Relaxed structures from a DFT study of Cu on Ga's site at the threading edge (a-type) dislocation in GaN (P63mc)

They can include metastable forms and reference structures, such as a clean host or a free molecule. Learned potentials proposed many of the starting structures, and made any amorphous part.

The defect in the dipole's cell (CuGa339N340), relaxed in r2SCAN:
680
Lattice="27.1075 0 -0.0001 1.6682 27.6389 -0.0003 0 0 10.3674" pbc="T T T"
Ga 19.48 0.197 -0.001
Ga 16.119 0.286 -0.001
Ga 26.235 0.377 -0.001
Ga 2.538 0.549 -0.001
Ga 12.718 0.481 -0.001
Ga 5.941 0.69 -0.001
Ga 9.314 0.664 -0.001
Ga 25.553 17.003 -0.001
Ga 1.448 17.229 0
Ga 13.768 17.239 0
Ga 4.511 17.377 -0.001
Ga 10.712 17.381 -0.001
Ga 23.739 19.745 0
Ga 15.495 19.963 -0.001
Ga 12.367 20.102 -0.001
Ga 21.132 22.299 0.027
Ga 24.701 22.531 0.003
Ga 17.581 22.567 0.001
Ga 19.442 25.134 0.002
Ga 22.839 25.109 0.002
Ga 16.015 25.344 0.001
Ga 26.271 25.28 0.001
Ga 2.569 25.452 -0.001
Ga 12.627 25.529 -0.001
Cu 21.156 19.134 0.287
N 18.024 8.424 1.946
N 21.159 8.376 1.946
N 24.298 8.427 1.946
N 14.929 8.565 1.945
N 27.404 8.573 1.944
N 3.318 8.8 1.935
N 11.913 8.782 1.938
N 6.134 9.198 1.886
N 9.096 9.179 1.889
N 19.625 11.167 1.937
N 22.694 11.165 1.937
N 16.588 11.309 1.939
N 25.739 11.304 1.938
N 1.624 11.539 1.937
N 13.599 11.534 1.938
N 4.56 11.833 1.922
N 10.668 11.823 1.923
N 7.618 11.947 1.917
N 21.159 13.903 1.926
N 18.15 14.034 1.93
N 24.174 14.018 1.929
N 15.181 14.292 1.939
N 27.145 14.284 1.938
N 3.017 14.528 1.934
N 12.205 14.528 1.935
N 6.07 14.664 1.932
N 9.159 14.663 1.932
N 19.691 16.716 1.909
N 22.634 16.69 1.908
N 16.767 17.042 1.938
N 25.556 17.02 1.938
N 1.446 17.246 1.94
N 13.771 17.258 1.941
N 4.508 17.386 1.94
N 7.614 17.435 1.94
N 10.716 17.392 1.94
N 23.849 19.741 1.931
N 18.479 19.77 1.933
N 26.858 19.947 1.936
N 15.459 19.974 1.938
N 2.864 20.084 1.943
N 12.353 20.105 1.945
N 6.026 20.164 1.946
N 9.199 20.172 1.946
N 19.48 0.174 1.966
N 22.837 0.206 1.965
N 16.121 0.261 1.966
N 26.233 0.341 1.963
N 12.722 0.449 1.967
N 2.535 0.514 1.964
N 9.316 0.642 1.97
N 5.941 0.667 1.97
N 17.838 2.919 1.961
N 21.154 2.89 1.96
N 24.485 2.947 1.96
N 14.496 3.035 1.963
N 0.751 3.082 1.961
N 11.095 3.235 1.968
N 4.168 3.27 1.967
N 7.634 3.444 1.981
N 19.527 5.623 1.955
N 22.788 5.629 1.955
N 16.262 5.697 1.957
N 26.07 5.714 1.956
N 2.287 5.877 1.96
N 12.96 5.851 1.962
N 9.558 6.124 1.974
N 5.702 6.15 1.972
N 21.188 19.62 2.023
N 21.126 22.35 1.991
N 17.582 22.535 1.969
N 24.696 22.492 1.969
N 14.199 22.742 1.959
N 28.103 22.691 1.957
N 4.322 22.827 1.955
N 7.613 22.888 1.956
N 10.895 22.86 1.957
N 19.438 25.121 1.973
N 22.842 25.094 1.973
N 26.269 25.243 1.965
N 16.017 25.313 1.966
N 2.568 25.42 1.96
N 12.628 25.504 1.964
N 5.941 25.558 1.962
N 9.282 25.592 1.963
Ga 19.489 2.024 2.591
Ga 16.146 2.11 2.591
Ga 22.828 2.052 2.59
Ga 26.198 2.179 2.591
Ga 12.759 2.296 2.593
Ga 2.495 2.355 2.593
Ga 5.926 2.528 2.597
Ga 9.334 2.504 2.597
Ga 21.158 4.731 2.59
Ga 17.877 4.761 2.59
Ga 24.447 4.786 2.589
Ga 0.663 4.917 2.59
Ga 14.576 4.876 2.59
Ga 4.056 5.109 2.594
Ga 11.202 5.077 2.595
Ga 7.642 5.312 2.634
Ga 16.428 7.536 2.592
Ga 19.576 7.462 2.591
Ga 22.744 7.467 2.591
Ga 25.901 7.55 2.591
Ga 1.902 7.699 2.592
Ga 13.33 7.678 2.593
Ga 4.912 7.912 2.591
Ga 10.319 7.892 2.593
Ga 21.159 10.207 2.591
Ga 18.067 10.257 2.591
Ga 24.256 10.259 2.591
Ga 15.021 10.406 2.591
Ga 27.31 10.412 2.59
Ga 3.196 10.64 2.586
Ga 12.031 10.626 2.587
Ga 6.113 10.987 2.585
Ga 9.114 10.974 2.586
Ga 19.621 12.986 2.589
Ga 22.696 12.983 2.589
Ga 16.593 13.142 2.588
Ga 25.733 13.134 2.588
Ga 1.605 13.382 2.586
Ga 13.618 13.38 2.587
Ga 4.578 13.645 2.588
Ga 10.648 13.637 2.588
Ga 7.615 13.747 2.588
Ga 21.156 15.701 2.581
Ga 24.186 15.832 2.584
Ga 18.138 15.853 2.582
Ga 15.198 16.138 2.588
Ga 27.128 16.126 2.588
Ga 3.016 16.356 2.589
Ga 12.206 16.357 2.589
Ga 6.072 16.483 2.589
Ga 9.154 16.483 2.589
Ga 19.756 18.506 2.582
Ga 22.583 18.471 2.587
Ga 16.891 18.887 2.586
Ga 25.432 18.86 2.587
Ga 1.35 19.081 2.586
Ga 13.864 19.095 2.587
Ga 4.465 19.216 2.587
Ga 10.758 19.223 2.588
Ga 7.614 19.264 2.588
Ga 22.998 21.45 2.578
Ga 19.259 21.503 2.579
Ga 15.821 21.785 2.581
Ga 26.468 21.751 2.579
Ga 2.697 21.909 2.584
Ga 12.512 21.933 2.585
Ga 5.982 21.995 2.586
Ga 9.245 22.004 2.587
Ga 21.136 24.203 2.584
Ga 24.592 24.326 2.585
Ga 17.683 24.373 2.586
Ga 28.014 24.52 2.587
Ga 14.279 24.579 2.587
Ga 4.283 24.662 2.588
Ga 7.617 24.726 2.589
Ga 10.934 24.698 2.589
Ga 19.455 26.979 2.59
Ga 22.83 26.951 2.59
Ga 26.23 27.083 2.59
Ga 16.054 27.158 2.591
Ga 2.533 27.255 2.591
Ga 5.932 27.403 2.591
Ga 9.291 27.442 2.591
Ga 12.653 27.352 2.591
Ga 7.609 8.461 2.716
N 21.158 4.747 4.547
N 17.88 4.776 4.548
N 24.445 4.805 4.547
N 0.657 4.94 4.549
N 16.436 7.531 4.537
N 19.578 7.463 4.538
N 22.742 7.47 4.538
N 25.893 7.549 4.536
N 1.882 7.688 4.531
N 13.349 7.665 4.533
N 4.875 7.886 4.52
N 10.353 7.864 4.523
N 7.607 8.164 4.509
N 18.061 10.246 4.532
N 21.159 10.2 4.532
N 24.261 10.249 4.532
N 15.013 10.386 4.532
N 27.318 10.393 4.531
N 3.205 10.62 4.527
N 12.021 10.604 4.528
N 6.128 10.945 4.503
N 9.099 10.929 4.505
N 19.613 12.972 4.524
N 22.703 12.97 4.524
N 16.573 13.116 4.527
N 25.752 13.111 4.526
N 1.621 13.36 4.529
N 13.6 13.356 4.53
N 4.593 13.622 4.521
N 10.631 13.612 4.522
N 7.614 13.725 4.518
N 21.156 15.683 4.507
N 18.11 15.818 4.514
N 24.21 15.801 4.514
N 15.184 16.114 4.531
N 27.14 16.104 4.531
N 3.027 16.338 4.531
N 12.193 16.338 4.531
N 6.077 16.47 4.529
N 9.149 16.469 4.529
N 19.675 18.448 4.486
N 22.649 18.421 4.489
N 25.443 18.842 4.527
N 16.875 18.865 4.528
N 1.356 19.068 4.535
N 13.857 19.08 4.536
N 4.468 19.211 4.537
N 10.754 19.216 4.538
N 7.614 19.261 4.537
N 2.697 21.922 4.548
N 12.513 21.942 4.549
N 5.982 22.006 4.547
N 9.246 22.014 4.547
N 19.489 2.046 4.555
N 16.145 2.134 4.556
N 22.829 2.077 4.553
N 26.199 2.212 4.552
N 12.756 2.326 4.559
N 2.496 2.389 4.557
N 9.331 2.528 4.568
N 5.928 2.552 4.567
N 14.581 4.894 4.551
N 4.051 5.135 4.558
N 11.205 5.101 4.56
N 7.638 5.324 4.593
N 19.224 21.521 4.567
N 23.05 21.486 4.567
N 15.818 21.792 4.554
N 26.474 21.761 4.552
N 21.136 24.2 4.57
N 17.678 24.408 4.557
N 24.597 24.367 4.556
N 14.276 24.605 4.554
N 28.017 24.553 4.552
N 4.285 24.688 4.552
N 7.618 24.747 4.552
N 10.933 24.719 4.553
N 19.454 27 4.561
N 22.829 26.973 4.56
N 26.233 27.119 4.555
N 16.049 27.191 4.558
N 2.536 27.291 4.554
N 5.935 27.432 4.557
N 12.648 27.38 4.559
N 9.29 27.466 4.558
Ga 19.48 0.197 5.183
Ga 22.838 0.233 5.183
Ga 16.119 0.287 5.183
Ga 26.235 0.377 5.182
Ga 2.538 0.549 5.183
Ga 12.718 0.481 5.183
Ga 5.941 0.69 5.183
Ga 9.314 0.665 5.183
Ga 17.838 2.939 5.181
Ga 21.154 2.91 5.181
Ga 24.485 2.971 5.18
Ga 0.75 3.112 5.18
Ga 14.495 3.06 5.181
Ga 4.169 3.304 5.18
Ga 11.093 3.266 5.18
Ga 7.633 3.455 5.182
Ga 19.529 5.632 5.179
Ga 22.787 5.64 5.179
Ga 16.267 5.705 5.177
Ga 26.065 5.726 5.176
Ga 2.28 5.888 5.171
Ga 12.967 5.859 5.173
Ga 9.556 6.147 5.17
Ga 5.704 6.179 5.169
Ga 18.025 8.416 5.181
Ga 21.159 8.372 5.181
Ga 24.298 8.42 5.181
Ga 14.932 8.549 5.181
Ga 27.4 8.559 5.18
Ga 3.309 8.778 5.178
Ga 11.92 8.758 5.18
Ga 6.164 9.141 5.157
Ga 9.063 9.121 5.159
Ga 19.621 11.153 5.182
Ga 22.699 11.152 5.182
Ga 16.575 11.287 5.181
Ga 25.75 11.284 5.181
Ga 1.635 11.516 5.178
Ga 13.587 11.51 5.178
Ga 4.58 11.805 5.174
Ga 10.647 11.793 5.175
Ga 7.617 11.921 5.172
Ga 21.158 13.885 5.18
Ga 18.13 14.005 5.181
Ga 24.193 13.992 5.182
Ga 15.163 14.267 5.179
Ga 27.162 14.26 5.179
Ga 3.035 14.506 5.18
Ga 12.187 14.504 5.18
Ga 6.077 14.649 5.179
Ga 9.151 14.647 5.179
Ga 22.656 16.639 5.186
Ga 19.665 16.658 5.182
Ga 16.753 17.02 5.179
Ga 25.568 17.001 5.18
Ga 1.456 17.229 5.182
Ga 13.76 17.239 5.182
Ga 4.514 17.377 5.182
Ga 7.613 17.429 5.182
Ga 10.709 17.381 5.183
Ga 23.851 19.73 5.187
Ga 18.467 19.755 5.184
Ga 26.858 19.94 5.186
Ga 15.456 19.965 5.186
Ga 2.864 20.086 5.183
Ga 12.352 20.103 5.183
Ga 6.026 20.168 5.182
Ga 9.199 20.174 5.182
Ga 21.128 22.333 5.228
Ga 24.703 22.529 5.182
Ga 17.577 22.567 5.185
Ga 28.101 22.719 5.181
Ga 4.321 22.849 5.181
Ga 14.2 22.764 5.181
Ga 7.614 22.905 5.181
Ga 10.896 22.877 5.181
Ga 19.438 25.138 5.188
Ga 22.842 25.113 5.187
Ga 16.014 25.344 5.184
Ga 26.271 25.279 5.184
Ga 2.57 25.454 5.183
Ga 12.626 25.53 5.182
Ga 5.943 25.584 5.182
Ga 9.282 25.615 5.182
Ga 21.168 19.193 5.271
N 19.481 0.173 7.15
N 22.836 0.205 7.149
N 26.233 0.342 7.146
N 2.536 0.515 7.147
N 17.838 2.919 7.145
N 21.153 2.889 7.144
N 24.485 2.947 7.144
N 14.496 3.035 7.147
N 0.751 3.082 7.145
N 19.527 5.623 7.139
N 22.788 5.629 7.138
N 16.262 5.697 7.141
N 26.07 5.715 7.14
N 2.287 5.877 7.144
N 12.96 5.851 7.146
N 18.024 8.424 7.13
N 21.159 8.376 7.13
N 24.298 8.427 7.129
N 14.929 8.565 7.129
N 27.404 8.573 7.128
N 3.318 8.8 7.119
N 11.913 8.781 7.122
N 6.134 9.198 7.07
N 9.096 9.179 7.073
N 19.626 11.169 7.121
N 22.694 11.167 7.121
N 16.587 11.308 7.123
N 25.739 11.304 7.123
N 1.625 11.539 7.121
N 13.598 11.534 7.122
N 4.56 11.833 7.105
N 10.667 11.822 7.107
N 7.617 11.946 7.101
N 21.159 13.909 7.108
N 18.147 14.033 7.115
N 24.175 14.02 7.115
N 15.18 14.292 7.122
N 27.145 14.284 7.122
N 3.018 14.528 7.118
N 12.204 14.527 7.119
N 6.07 14.664 7.116
N 9.159 14.663 7.116
N 19.683 16.713 7.095
N 22.638 16.695 7.097
N 16.762 17.043 7.121
N 25.558 17.022 7.121
N 1.448 17.246 7.124
N 13.768 17.258 7.124
N 4.509 17.386 7.124
N 7.613 17.435 7.124
N 10.714 17.392 7.124
N 21.167 19.503 7.057
N 18.439 19.783 7.115
N 23.879 19.758 7.117
N 26.87 19.947 7.128
N 15.444 19.974 7.129
N 2.868 20.085 7.129
N 12.347 20.106 7.13
N 6.027 20.164 7.13
N 9.197 20.172 7.131
N 17.572 22.543 7.148
N 24.712 22.504 7.145
N 14.196 22.744 7.142
N 28.107 22.694 7.14
N 4.323 22.828 7.139
N 7.613 22.888 7.139
N 10.894 22.861 7.14
N 26.272 25.247 7.147
N 16.015 25.315 7.149
N 2.569 25.421 7.144
N 12.627 25.505 7.147
N 5.941 25.559 7.145
N 9.282 25.593 7.147
N 16.122 0.26 7.151
N 12.722 0.45 7.15
N 9.316 0.642 7.154
N 5.941 0.667 7.153
N 11.095 3.235 7.152
N 4.168 3.27 7.151
N 7.634 3.445 7.165
N 9.558 6.124 7.157
N 5.702 6.151 7.156
N 21.132 22.326 7.185
N 19.439 25.116 7.158
N 22.842 25.089 7.157
Ga 19.74 18.529 7.737
Ga 22.577 18.505 7.74
Ga 19.489 2.023 7.775
Ga 16.146 2.109 7.775
Ga 22.827 2.051 7.774
Ga 26.198 2.18 7.775
Ga 12.759 2.296 7.777
Ga 2.495 2.355 7.777
Ga 5.926 2.528 7.78
Ga 9.334 2.504 7.781
Ga 21.158 4.73 7.774
Ga 17.877 4.761 7.774
Ga 24.447 4.786 7.773
Ga 0.663 4.917 7.774
Ga 14.576 4.876 7.774
Ga 4.056 5.109 7.778
Ga 11.202 5.077 7.779
Ga 7.642 5.312 7.818
Ga 16.428 7.536 7.776
Ga 19.576 7.462 7.775
Ga 22.744 7.467 7.775
Ga 25.9 7.551 7.775
Ga 1.902 7.699 7.775
Ga 13.33 7.678 7.777
Ga 4.912 7.912 7.775
Ga 10.319 7.892 7.777
Ga 21.159 10.208 7.774
Ga 18.067 10.258 7.775
Ga 24.255 10.26 7.775
Ga 15.021 10.406 7.775
Ga 27.31 10.412 7.774
Ga 3.196 10.64 7.77
Ga 12.031 10.626 7.771
Ga 6.113 10.987 7.769
Ga 9.114 10.974 7.77
Ga 19.622 12.989 7.771
Ga 22.695 12.987 7.771
Ga 16.592 13.141 7.772
Ga 25.733 13.135 7.772
Ga 1.605 13.382 7.77
Ga 13.617 13.38 7.77
Ga 4.578 13.645 7.772
Ga 10.647 13.637 7.772
Ga 7.615 13.746 7.771
Ga 21.155 15.71 7.766
Ga 24.185 15.837 7.769
Ga 18.136 15.853 7.768
Ga 15.196 16.138 7.77
Ga 27.128 16.127 7.77
Ga 3.016 16.355 7.773
Ga 12.204 16.357 7.773
Ga 6.073 16.483 7.773
Ga 9.154 16.483 7.773
Ga 16.879 18.887 7.776
Ga 25.437 18.862 7.777
Ga 1.355 19.08 7.774
Ga 13.857 19.094 7.774
Ga 4.467 19.216 7.772
Ga 10.755 19.222 7.773
Ga 7.613 19.264 7.772
Ga 19.227 21.507 7.76
Ga 23.052 21.472 7.76
Ga 15.815 21.785 7.764
Ga 26.478 21.752 7.763
Ga 2.699 21.91 7.768
Ga 12.51 21.934 7.769
Ga 5.982 21.995 7.77
Ga 9.244 22.004 7.771
Ga 21.137 24.191 7.779
Ga 24.598 24.334 7.772
Ga 17.68 24.377 7.772
Ga 28.016 24.522 7.771
Ga 14.278 24.58 7.772
Ga 4.284 24.662 7.772
Ga 7.617 24.726 7.773
Ga 10.934 24.699 7.773
Ga 22.829 26.949 7.774
Ga 19.456 26.976 7.775
Ga 26.231 27.085 7.774
Ga 16.053 27.159 7.775
Ga 2.533 27.256 7.775
Ga 5.932 27.403 7.775
Ga 9.291 27.442 7.775
Ga 12.652 27.353 7.775
Ga 7.609 8.46 7.9
N 22.534 18.436 9.643
N 19.775 18.455 9.638
N 19.489 2.046 9.738
N 16.145 2.134 9.739
N 22.829 2.077 9.737
N 26.2 2.212 9.736
N 12.756 2.326 9.743
N 2.496 2.388 9.741
N 21.158 4.747 9.731
N 17.88 4.776 9.732
N 24.445 4.805 9.731
N 0.657 4.94 9.732
N 14.581 4.894 9.734
N 4.05 5.135 9.742
N 11.205 5.101 9.744
N 16.436 7.531 9.721
N 19.578 7.463 9.722
N 22.742 7.47 9.721
N 25.893 7.549 9.719
N 1.882 7.689 9.714
N 13.349 7.666 9.717
N 4.875 7.886 9.704
N 10.353 7.865 9.707
N 7.607 8.164 9.693
N 18.061 10.245 9.716
N 21.159 10.199 9.716
N 24.261 10.249 9.715
N 15.014 10.387 9.716
N 27.316 10.396 9.715
N 3.204 10.622 9.71
N 12.022 10.605 9.712
N 6.127 10.945 9.687
N 9.099 10.93 9.689
N 19.613 12.969 9.707
N 22.703 12.968 9.707
N 16.577 13.121 9.711
N 25.747 13.117 9.711
N 1.618 13.362 9.713
N 13.603 13.358 9.714
N 4.592 13.623 9.705
N 10.633 13.613 9.706
N 7.614 13.726 9.701
N 21.155 15.669 9.691
N 18.125 15.826 9.7
N 24.193 15.813 9.7
N 15.195 16.118 9.715
N 27.128 16.109 9.714
N 3.021 16.339 9.715
N 12.199 16.339 9.715
N 6.075 16.471 9.713
N 9.151 16.47 9.713
N 25.367 18.844 9.72
N 16.944 18.866 9.722
N 1.328 19.068 9.723
N 13.883 19.08 9.724
N 4.459 19.211 9.722
N 10.763 19.216 9.723
N 7.614 19.261 9.722
N 19.217 21.547 9.742
N 23.063 21.52 9.742
N 15.823 21.792 9.736
N 26.47 21.762 9.735
N 2.694 21.92 9.732
N 12.516 21.941 9.733
N 5.981 22.006 9.73
N 9.247 22.013 9.731
N 17.677 24.411 9.743
N 24.6 24.372 9.742
N 14.277 24.603 9.739
N 28.016 24.551 9.736
N 4.285 24.687 9.736
N 7.618 24.746 9.736
N 10.934 24.718 9.737
N 19.455 26.999 9.745
N 22.829 26.973 9.744
N 26.234 27.12 9.739
N 16.048 27.191 9.742
N 2.536 27.291 9.738
N 5.935 27.431 9.741
N 12.648 27.38 9.743
N 9.29 27.465 9.742
N 9.331 2.527 9.751
N 5.928 2.552 9.751
N 7.638 5.324 9.776
N 21.137 24.194 9.756
Ga 6.164 9.142 10.341
Ga 9.063 9.121 10.343
Ga 22.838 0.232 10.366
Ga 17.838 2.938 10.365
Ga 21.154 2.909 10.365
Ga 24.485 2.971 10.364
Ga 0.75 3.113 10.364
Ga 14.495 3.059 10.364
Ga 4.169 3.304 10.364
Ga 11.093 3.266 10.364
Ga 7.633 3.455 10.366
Ga 19.529 5.632 10.363
Ga 22.787 5.64 10.362
Ga 16.267 5.705 10.361
Ga 26.066 5.726 10.36
Ga 2.28 5.889 10.355
Ga 12.967 5.859 10.357
Ga 9.556 6.147 10.353
Ga 5.704 6.179 10.352
Ga 18.024 8.415 10.365
Ga 21.159 8.371 10.364
Ga 24.298 8.42 10.364
Ga 14.933 8.55 10.365
Ga 27.4 8.56 10.364
Ga 3.309 8.778 10.362
Ga 11.921 8.758 10.364
Ga 19.62 11.152 10.365
Ga 22.699 11.151 10.365
Ga 16.577 11.289 10.365
Ga 25.748 11.287 10.365
Ga 1.634 11.517 10.362
Ga 13.588 11.511 10.362
Ga 4.579 11.806 10.358
Ga 10.647 11.793 10.358
Ga 7.617 11.922 10.356
Ga 21.158 13.879 10.364
Ga 18.136 14.009 10.364
Ga 24.185 13.998 10.364
Ga 15.166 14.269 10.362
Ga 27.159 14.263 10.362
Ga 3.033 14.507 10.364
Ga 12.189 14.505 10.364
Ga 6.077 14.649 10.363
Ga 9.152 14.648 10.363
Ga 19.687 16.677 10.353
Ga 22.632 16.661 10.354
Ga 16.767 17.02 10.366
Ga 7.613 17.428 10.366
Ga 18.572 19.767 10.365
Ga 26.816 19.938 10.365
Ga 2.848 20.084 10.366
Ga 6.022 20.167 10.365
Ga 9.202 20.173 10.366
Ga 28.098 22.715 10.365
Ga 4.32 22.847 10.365
Ga 14.204 22.76 10.365
Ga 7.614 22.904 10.365
Ga 10.898 22.875 10.365
Ga 5.943 25.583 10.366
Ga 9.282 25.614 10.366
